Relaxed structures from a DFT study of these cases, among others:
- a parallel bilayer of GaSe-type InS on ZrSe2 in AbC AbbA stacking; sites lettered from the bottom, anions in capitals, strained to a common lattice
- a parallel bilayer of GaSe-type InS on ZrSe2 in AbC BccB stacking; sites lettered from the bottom, anions in capitals, strained to a common lattice
- a parallel bilayer of GaSe-type InS on ZrSe2 midway between AbC AbbA and AbC BccB stacking; sites lettered from the bottom, anions in capitals, strained to a common lattice
- a parallel bilayer of GaSe-type InS on ZrSe2 in AbC CaaC stacking; sites lettered from the bottom, anions in capitals, strained to a common lattice
- a parallel bilayer of GaSe-type InS on ZrSe2 sliding from AbC AbbA to AbC BccB stacking; sites lettered from the bottom, anions in capitals, strained to a common lattice
- a parallel bilayer of GaSe-type InS on ZrSe2 with its upper layer shifted 1/6 of the cell's long diagonal from AbC CaaC stacking; sites lettered from the bottom, anions in capitals, strained to a common lattice
- a parallel bilayer of GaSe-type InS on ZrSe2 with its upper layer shifted 5/12 of the cell's long diagonal from AbC CaaC stacking; sites lettered from the bottom, anions in capitals, strained to a common lattice
- a parallel bilayer of GaSe-type InS on ZrSe2 with its upper layer shifted 7/12 of the cell's long diagonal from AbC CaaC stacking; sites lettered from the bottom, anions in capitals, strained to a common lattice

They can include metastable forms, forms that only their symmetry keeps from distorting, and reference structures, such as a clean host or a free molecule. Many lattices were held, and may come from another functional.

A free-standing sheet (2 In, 2 S, 2 Se and 1 Zr atoms), relaxed in r2SCAN+rVV10:
7
Lattice="3.3116 -1.912 0 3.3116 1.912 0 0 0 26" pbc="T T F"
Se 0 0 6.988
Zr 2.208 0 8.542
Se 4.416 0 10.095
S 4.416 0 13.809
In 0 0 15.011
In 0 0 17.802
S 4.416 0 19.003

A free-standing sheet (2 In, 2 S, 2 Se and 1 Zr atoms), relaxed in r2SCAN+rVV10 with the layers' lateral shift held:
7
Lattice="3.3116 -1.912 0 3.3116 1.912 0 0 0 26" pbc="T T F"
Se 0.001 0 7.136
Zr 2.211 0 8.69
Se 4.411 0 10.243
S 5.544 0 13.677
In 1.124 0 14.879
In 1.081 0 17.669
S 5.498 0 18.871

A free-standing sheet (2 In, 2 S, 2 Se and 1 Zr atoms), relaxed in r2SCAN+rVV10:
7
Lattice="3.3116 -1.912 0 3.3116 1.912 0 0 0 26" pbc="T T F"
Se 0 0 7.321
Zr 2.208 0 8.875
Se 4.416 0 10.429
S 0 0 13.467
In 2.208 0 14.668
In 2.208 0 17.458
S 0 0 18.66

A free-standing sheet (2 In, 2 S, 2 Se and 1 Zr atoms), relaxed in r2SCAN+rVV10 with the layers' lateral shift held:
7
Lattice="3.3116 -1.912 0 3.3116 1.912 0 0 0 26" pbc="T T F"
Se 6.622 0 7.285
Zr 2.207 0 8.839
Se 4.417 0 10.393
S 0.539 0 13.513
In 2.75 0 14.714
In 2.771 0 17.505
S 0.563 0 18.706

A free-standing sheet (2 In, 2 S, 2 Se and 1 Zr atoms), relaxed in r2SCAN+rVV10 with the layers' lateral shift held:
7
Lattice="3.3116 -1.912 0 3.3116 1.912 0 0 0 26" pbc="T T F"
Se 6.622 0 7.238
Zr 2.209 0 8.792
Se 4.416 0 10.346
S 1.102 0 13.554
In 3.312 0 14.755
In 3.312 0 17.546
S 1.105 0 18.748

A free-standing sheet (2 In, 2 S, 2 Se and 1 Zr atoms), relaxed in r2SCAN+rVV10 with the layers' lateral shift held:
7
Lattice="3.3116 -1.912 0 3.3116 1.912 0 0 0 26" pbc="T T F"
Se 0 0 7.24
Zr 2.21 0 8.794
Se 4.414 0 10.348
S 1.664 0 13.546
In 3.872 0 14.748
In 3.855 0 17.538
S 1.648 0 18.74

A free-standing sheet (2 In, 2 S, 2 Se and 1 Zr atoms), relaxed in r2SCAN+rVV10:
7
Lattice="3.3116 -1.912 0 3.3116 1.912 0 0 0 26" pbc="T T F"
Se 0 0 7.254
Zr 2.208 0 8.808
Se 4.416 0 10.362
S 2.208 0 13.517
In 4.416 0 14.718
In 4.416 0 17.509
S 2.208 0 18.71

A free-standing sheet (2 In, 2 S, 2 Se and 1 Zr atoms), relaxed in r2SCAN+rVV10 with the layers' lateral shift held:
7
Lattice="3.3116 -1.912 0 3.3116 1.912 0 0 0 26" pbc="T T F"
Se 0 0 7.126
Zr 2.204 0 8.68
Se 4.42 0 10.233
S 3.288 0 13.684
In 5.499 0 14.886
In 5.542 0 17.677
S 3.333 0 18.878

A free-standing sheet (2 In, 2 S, 2 Se and 1 Zr atoms), relaxed in rev-vdW-DF2:
7
Lattice="3.3107 -1.9114 0 3.3107 1.9114 0 0 0 26" pbc="T T F"
Se 0 0 7.001
Zr 2.207 0 8.568
Se 4.414 0 10.132
S 4.414 0 13.738
In 0 0 14.973
In 0 0 17.774
S 4.414 0 19.006

A free-standing sheet (2 In, 2 S, 2 Se and 1 Zr atoms), relaxed in rev-vdW-DF2 with the layers' lateral shift held:
7
Lattice="3.3107 -1.9114 0 3.3107 1.9114 0 0 0 26" pbc="T T F"
Se 0.001 0 7.142
Zr 2.211 0 8.708
Se 4.41 0 10.274
S 5.546 0 13.611
In 1.127 0 14.845
In 1.077 0 17.647
S 5.492 0 18.879

A free-standing sheet (2 In, 2 S, 2 Se and 1 Zr atoms), relaxed in rev-vdW-DF2:
7
Lattice="3.3107 -1.9114 0 3.3107 1.9114 0 0 0 26" pbc="T T F"
Se 0 0 7.33
Zr 2.207 0 8.897
Se 4.414 0 10.465
S 0 0 13.398
In 2.207 0 14.632
In 2.207 0 17.434
S 0 0 18.665

A free-standing sheet (2 In, 2 S, 2 Se and 1 Zr atoms), relaxed in rev-vdW-DF2 with the layers' lateral shift held:
7
Lattice="3.3107 -1.9114 0 3.3107 1.9114 0 0 0 26" pbc="T T F"
Se 6.619 0 7.29
Zr 2.207 0 8.856
Se 4.416 0 10.424
S 0.534 0 13.447
In 2.746 0 14.681
In 2.774 0 17.483
S 0.567 0 18.715

A free-standing sheet (2 In, 2 S, 2 Se and 1 Zr atoms), relaxed in rev-vdW-DF2 with the layers' lateral shift held:
7
Lattice="3.3107 -1.9114 0 3.3107 1.9114 0 0 0 26" pbc="T T F"
Se 6.62 0 7.241
Zr 2.208 0 8.807
Se 4.414 0 10.374
S 1.099 0 13.491
In 3.309 0 14.725
In 3.314 0 17.527
S 1.107 0 18.758

A free-standing sheet (2 In, 2 S, 2 Se and 1 Zr atoms), relaxed in rev-vdW-DF2 with the layers' lateral shift held:
7
Lattice="3.3107 -1.9114 0 3.3107 1.9114 0 0 0 26" pbc="T T F"
Se 6.62 0 7.237
Zr 2.21 0 8.803
Se 4.412 0 10.37
S 1.661 0 13.487
In 3.869 0 14.722
In 3.856 0 17.523
S 1.649 0 18.755

A free-standing sheet (2 In, 2 S, 2 Se and 1 Zr atoms), relaxed in rev-vdW-DF2:
7
Lattice="3.3107 -1.9114 0 3.3107 1.9114 0 0 0 26" pbc="T T F"
Se 0 0 7.247
Zr 2.207 0 8.812
Se 4.414 0 10.38
S 2.207 0 13.46
In 4.414 0 14.695
In 4.414 0 17.497
S 2.207 0 18.729

A free-standing sheet (2 In, 2 S, 2 Se and 1 Zr atoms), relaxed in rev-vdW-DF2 with the layers' lateral shift held:
7
Lattice="3.3107 -1.9114 0 3.3107 1.9114 0 0 0 26" pbc="T T F"
Se 0.001 0 7.128
Zr 2.201 0 8.694
Se 4.419 0 10.26
S 3.285 0 13.622
In 5.495 0 14.856
In 5.542 0 17.657
S 3.334 0 18.889

A free-standing sheet (2 In, 2 S, 2 Se and 1 Zr atoms), relaxed in optB86b-vdW:
7
Lattice="3.3034 -1.9072 0 3.3034 1.9072 0 0 0 26" pbc="T T F"
Se 0 0 6.998
Zr 2.202 0 8.568
Se 4.405 0 10.137
S 4.405 0 13.74
In 0 0 14.978
In 0 0 17.774
S 4.405 0 19.01

A free-standing sheet (2 In, 2 S, 2 Se and 1 Zr atoms), relaxed in optB86b-vdW with the layers' lateral shift held:
7
Lattice="3.3034 -1.9072 0 3.3034 1.9072 0 0 0 26" pbc="T T F"
Se 0.001 0 7.137
Zr 2.206 0 8.708
Se 4.4 0 10.277
S 5.536 0 13.614
In 1.127 0 14.852
In 1.073 0 17.648
S 5.478 0 18.884

A free-standing sheet (2 In, 2 S, 2 Se and 1 Zr atoms), relaxed in optB86b-vdW:
7
Lattice="3.3034 -1.9072 0 3.3034 1.9072 0 0 0 26" pbc="T T F"
Se 0 0 7.321
Zr 2.202 0 8.891
Se 4.405 0 10.463
S 0 0 13.405
In 2.202 0 14.642
In 2.202 0 17.438
S 0 0 18.674

A free-standing sheet (2 In, 2 S, 2 Se and 1 Zr atoms), relaxed in optB86b-vdW with the layers' lateral shift held:
7
Lattice="3.3034 -1.9072 0 3.3034 1.9072 0 0 0 26" pbc="T T F"
Se 6.605 0 7.285
Zr 2.202 0 8.855
Se 4.406 0 10.426
S 0.534 0 13.451
In 2.74 0 14.688
In 2.768 0 17.485
S 0.565 0 18.72

A free-standing sheet (2 In, 2 S, 2 Se and 1 Zr atoms), relaxed in optB86b-vdW with the layers' lateral shift held:
7
Lattice="3.3034 -1.9072 0 3.3034 1.9072 0 0 0 26" pbc="T T F"
Se 6.605 0 7.234
Zr 2.204 0 8.804
Se 4.405 0 10.374
S 1.097 0 13.495
In 3.302 0 14.733
In 3.306 0 17.53
S 1.104 0 18.765

A free-standing sheet (2 In, 2 S, 2 Se and 1 Zr atoms), relaxed in optB86b-vdW with the layers' lateral shift held:
7
Lattice="3.3034 -1.9072 0 3.3034 1.9072 0 0 0 26" pbc="T T F"
Se 6.606 0 7.231
Zr 2.205 0 8.8
Se 4.403 0 10.371
S 1.658 0 13.492
In 3.861 0 14.729
In 3.847 0 17.526
S 1.645 0 18.761

A free-standing sheet (2 In, 2 S, 2 Se and 1 Zr atoms), relaxed in optB86b-vdW:
7
Lattice="3.3034 -1.9072 0 3.3034 1.9072 0 0 0 26" pbc="T T F"
Se 0 0 7.242
Zr 2.202 0 8.811
Se 4.405 0 10.382
S 2.202 0 13.464
In 4.405 0 14.702
In 4.405 0 17.499
S 2.202 0 18.734

A free-standing sheet (2 In, 2 S, 2 Se and 1 Zr atoms), relaxed in optB86b-vdW with the layers' lateral shift held:
7
Lattice="3.3034 -1.9072 0 3.3034 1.9072 0 0 0 26" pbc="T T F"
Se 0 0 7.124
Zr 2.197 0 8.694
Se 4.41 0 10.263
S 3.276 0 13.624
In 5.481 0 14.862
In 5.532 0 17.658
S 3.328 0 18.894

A free-standing sheet (2 In, 2 S, 2 Se and 1 Zr atoms), relaxed in LDA:
7
Lattice="3.2536 -1.8785 0 3.2536 1.8785 0 0 0 26" pbc="T T F"
Se 0 0 7.115
Zr 2.169 0 8.667
Se 4.338 0 10.22
S 4.338 0 13.727
In 0 0 14.947
In 0 0 17.691
S 4.338 0 18.906

A free-standing sheet (2 In, 2 S, 2 Se and 1 Zr atoms), relaxed in LDA with the layers' lateral shift held:
7
Lattice="3.2536 -1.8785 0 3.2536 1.8785 0 0 0 26" pbc="T T F"
Se 0 0 7.261
Zr 2.172 0 8.814
Se 4.335 0 10.367
S 5.443 0 13.596
In 1.102 0 14.816
In 1.065 0 17.56
S 5.404 0 18.776

A free-standing sheet (2 In, 2 S, 2 Se and 1 Zr atoms), relaxed in LDA:
7
Lattice="3.2536 -1.8785 0 3.2536 1.8785 0 0 0 26" pbc="T T F"
Se 0 0 7.477
Zr 2.169 0 9.029
Se 4.338 0 10.588
S 0 0 13.365
In 2.169 0 14.584
In 2.169 0 17.329
S 0 0 18.544

A free-standing sheet (2 In, 2 S, 2 Se and 1 Zr atoms), relaxed in LDA with the layers' lateral shift held:
7
Lattice="3.2536 -1.8785 0 3.2536 1.8785 0 0 0 26" pbc="T T F"
Se 6.505 0 7.433
Zr 2.169 0 8.985
Se 4.34 0 10.542
S 0.526 0 13.416
In 2.699 0 14.636
In 2.725 0 17.381
S 0.556 0 18.596

A free-standing sheet (2 In, 2 S, 2 Se and 1 Zr atoms), relaxed in LDA with the layers' lateral shift held:
7
Lattice="3.2536 -1.8785 0 3.2536 1.8785 0 0 0 26" pbc="T T F"
Se 6.505 0 7.374
Zr 2.172 0 8.926
Se 4.337 0 10.482
S 1.08 0 13.467
In 3.252 0 14.687
In 3.257 0 17.431
S 1.088 0 18.646

A free-standing sheet (2 In, 2 S, 2 Se and 1 Zr atoms), relaxed in LDA with the layers' lateral shift held:
7
Lattice="3.2536 -1.8785 0 3.2536 1.8785 0 0 0 26" pbc="T T F"
Se 6.505 0 7.365
Zr 2.173 0 8.917
Se 4.336 0 10.472
S 1.632 0 13.468
In 3.802 0 14.688
In 3.79 0 17.432
S 1.621 0 18.647

A free-standing sheet (2 In, 2 S, 2 Se and 1 Zr atoms), relaxed in LDA:
7
Lattice="3.2536 -1.8785 0 3.2536 1.8785 0 0 0 26" pbc="T T F"
Se 0 0 7.373
Zr 2.169 0 8.924
Se 4.338 0 10.48
S 2.169 0 13.444
In 4.338 0 14.664
In 4.338 0 17.408
S 2.169 0 18.623

A free-standing sheet (2 In, 2 S, 2 Se and 1 Zr atoms), relaxed in LDA with the layers' lateral shift held:
7
Lattice="3.2536 -1.8785 0 3.2536 1.8785 0 0 0 26" pbc="T T F"
Se 0.001 0 7.244
Zr 2.165 0 8.796
Se 4.341 0 10.35
S 3.235 0 13.61
In 5.406 0 14.829
In 5.441 0 17.573
S 3.271 0 18.788

A free-standing sheet (2 In, 2 S, 2 Se and 1 Zr atoms), relaxed in r2SCAN+rVV10 with the layers' lateral shift held:
7
Lattice="3.3116 -1.912 0 3.3116 1.912 0 0 0 26" pbc="T T F"
Se 3.311 1.91 7.191
Zr 2.209 -0.003 8.745
Se 4.415 0.004 10.299
S 1.103 0.451 13.601
In 3.313 0.456 14.803
In 3.311 0.503 17.594
S 1.104 0.502 18.795
